First-principles data

Ca-Rh-Pd-Ga compound CaRh2PdGa4 (R-3m) by r2SCAN => ħω_p 4.50 eV, √⟨v_F²⟩ 5.69 ×10⁵ m/s, ρ0λ product 16.2 ×10⁻¹⁶ Ω m², ωp,min 2.18 eV, ħω_p (max) 5.29 eV, ρλ product along the best axis 12.4 ×10⁻¹⁶ Ω m²
Sr4ZnIn2 (R-3m) by r2SCAN => ħω_p 2.04 eV, √⟨v_F²⟩ 2.68 ×10⁵ m/s, ρ0λ product 34.3 ×10⁻¹⁶ Ω m², ωp,min 1.80 eV, ħω_p (max) 2.16 eV, ρλ product along the best axis 31.3 ×10⁻¹⁶ Ω m²
Ba2CaYSe4 (P2/m) by r2SCAN+rVV10 => ħω_p 3.21 eV, √⟨v_F²⟩ 6.78 ×10⁵ m/s, ρ0λ product 32.5 ×10⁻¹⁶ Ω m², ωp,min 3.04 eV, ħω_p (max) 3.33 eV, ρλ product along the best axis 30.4 ×10⁻¹⁶ Ω m²
magnesium rhodium germanide MgRhGe (Pnma) by r2SCAN => ħω_p 4.30 eV, √⟨v_F²⟩ 5.55 ×10⁵ m/s, ρ0λ product 15.5 ×10⁻¹⁶ Ω m², ωp,min 3.35 eV, ħω_p (max) 5.41 eV, ρλ product along the best axis 10.2 ×10⁻¹⁶ Ω m²
calcium gold nitride Ca3AuN (Pm-3m) by r2SCAN => ħω_p 3.50 eV, √⟨v_F²⟩ 4.66 ×10⁵ m/s, ρ0λ product 20.7 ×10⁻¹⁶ Ω m²
Ba2Ru2Ge2C (C2/m) by r2SCAN => ħω_p 3.13 eV, √⟨v_F²⟩ 5.16 ×10⁵ m/s, ρ0λ product 26.6 ×10⁻¹⁶ Ω m², ωp,min 2.01 eV, ħω_p (max) 4.04 eV, ρλ product along the best axis 16.9 ×10⁻¹⁶ Ω m²
Sc-Fe-Bi compound Sc6FeBi2 (P-62m) by r2SCAN => ħω_p 1.73 eV, √⟨v_F²⟩ 1.99 ×10⁵ m/s, ρ0λ product 36.0 ×10⁻¹⁶ Ω m², ωp,min 1.68 eV, ħω_p (max) 1.82 eV, ρλ product along the best axis 31.6 ×10⁻¹⁶ Ω m²
Sc-Ru-Al compound Sc4RuAl (F-43m) by r2SCAN => ħω_p 1.13 eV, √⟨v_F²⟩ 0.99 ×10⁵ m/s, ρ0λ product 42.2 ×10⁻¹⁶ Ω m²
zinc-blende gallium bismuthide (F-43m) by r2SCAN+rVV10 => ħω_p 1.05 eV, √⟨v_F²⟩ 4.83 ×10⁵ m/s, ρ0λ product 239 ×10⁻¹⁶ Ω m²
La-Ag-Pb compound LaAgPb (P63mc) by r2SCAN => ħω_p 0.96 eV, √⟨v_F²⟩ 3.52 ×10⁵ m/s, ρ0λ product 247 ×10⁻¹⁶ Ω m², ωp,min 0.62 eV, ħω_p (max) 1.09 eV, ρλ product along the best axis 208 ×10⁻¹⁶ Ω m²
Ag-Au compound Ag5Au7 (C2/m) by r2SCAN => ħω_p 7.31 eV, √⟨v_F²⟩ 11.9 ×10⁵ m/s, ρ0λ product 11.4 ×10⁻¹⁶ Ω m², ωp,min 7.01 eV, ħω_p (max) 7.78 eV, ρλ product along the best axis 10.4 ×10⁻¹⁶ Ω m²
Sc-Ti-Ru compound Sc2TiRu2 (Cmmm) by r2SCAN => ħω_p 3.92 eV, √⟨v_F²⟩ 4.92 ×10⁵ m/s, ρ0λ product 16.6 ×10⁻¹⁶ Ω m², ωp,min 3.47 eV, ħω_p (max) 4.45 eV, ρλ product along the best axis 12.8 ×10⁻¹⁶ Ω m²